First-principles data

We ran harmonic transition-state theory on r2SCAN+rVV10//rev-vdW-DF2 on the reaction Mo(CH2CHCH2)Cp(CO)2* → Mo(cyclo[CCHCHCHCH])(CH2CHCH2)(CO)2* + H* on Mo(321) precovered with 6.6 CO per nm² (1.67 nm² surface supercell) (remark: the same calculation in rev-vdW-DF2 missed its lab check on clean surfaces' barriers; the barrier may be far too high, as the path may not begin at the reactant's lowest pose; the barrier may be too low, as DFT didn't follow the whole path; any barrier to entering the layer is left out; may be too fast, as any rise to the separated fragments isn't counted) and found that its log10 of the reaction probability per collision from the gas (300 °C, if the layer doesn't block it) is 0.0.